Task: estimate the optB88-vdW result for zinc-site manganese in CdHgZnS3 in P3m1, No. 156 (biaxially strained by +2% in the ordered crystal's own (0001) plane, 1 out of 4).
Answer: theoretical widest DOS gap near the Fermi level EF 0.417 eV and theoretical ε(lowest unoccupied) − ε(highest occupied) 0.417 eV

Q: What does DFT-LDA give for a slab cut parallel to the (0001) plane of lanthanum trialuminide (LaAl3) (thickness ≈ 9 Å, Au substituted for the outermost Al)?
A: The DOS within ~0.2 eV of EF is 0.651 states/eV per atom.

Task: estimate the DFT (PBEsol) result for the Au3CuSn4(100) surface in C2/m, No. 12 (5.4 Å thick film).
Answer: average nearest-neighbor distance 2.654 Å, distance between the top and bottom atomic planes of the slab 5.071 Å and shortest nearest-neighbor distance 2.537 Å

Q: What does HSE06 hybrid DFT give for the Al4P2AsSb(11-20) surface in R3m, No. 160 (6.1 Å thick film) (remark: doubtful: the step to a band edge, which was taken from another method's bands, may not hold here)?
A: The theoretical minimum vertical band gap is 0.685 eV.

Task: estimate the DFT (PBEsol) result for the (100) surface of cubic GeTe in Fm-3m (12.0 Å film).
Answer: surface energy 0.22 J m⁻²

Q: What does r2SCAN meta-GGA give for protactinium diantimonide (PaSb2) in P4/nmm, No. 129?
A: The theoretical electronic band gap is 0.00 eV.

Q: What does PET-OMAD-S (machine-learned potential) give for Pd4GeSi in C2/m (remark: doubtful)?
A: The volume is 15.5 Å³ per atom.

Task: estimate the MACE-MPA-0 (machine-learned potential) result for In3Ga2N2As3 in Cm, No. 8.
Answer: VRH shear modulus G 26.68 GPa, isotropic Young's modulus in the Voigt–Reuss–Hill (VRH) scheme 70.71 GPa and max. Γ phonon freq. (computed cell) 506.2 1/cm

Q: What does vdW-DF-C09 give for the hexagonal close-packed nickel(0001) surface (16.1 Å thick film)?
A: The net magnetization is 0.62 μB per atom.

Q: What does PBE+D4 give for the 4H-metallic silver(0001) surface (16.3 Å thick film) (remark: doubtful: the k-mesh, or the interpolation on it, may be too coarse)?
A: The work function is 4.53 eV.
When Ag (phase not stated) is measured, the work function is 4.26 eV (polycrystal, not well substantiated, photoelectric).

Q: What does DFT (PBE) give for a neutral carbon monovacancy (site 2 of 2) in ordered Si2.5Ge0.5C2 in Cm, No. 8 (30-atom supercell)?
A: The DOS within ~0.4 eV of EF is 0.105 states/eV per atom.

Task: estimate the r2SCAN+D3(BJ) result for a sheet of W2SSe3 in Pmn21 (3 layers) (remark: doubtful).
Answer: valence band maximum below the vacuum level 5.46 eV

Task: estimate the r2SCAN meta-GGA result for the (110) surface of CuSn4 in Ccce (11.3 Å film) (remark: doubtful).
Answer: DOS within ~0.2 eV of EF 0.428 states/eV per atom

Q: What does MACE-MPA-0 (machine-learned potential) give for Tl3Ag in Fm-3m, No. 225?
A: The volume is 27.8 Å³ per atom.

Task: estimate the HSE06@PBE result for the Mg2CdZnO4(110) surface in P4mm, No. 99 (8.9 Å thick film).
Answer: electron affinity χ 3.64 eV

Q: What does r2SCAN meta-GGA give for a neutral carbon monovacancy (site 1 of 5) in ordered Sn0.2Si0.8C in Cm, No. 8 (30-atom supercell)?
A: The largest single-site spin moment (m_max) is 0.175 μB.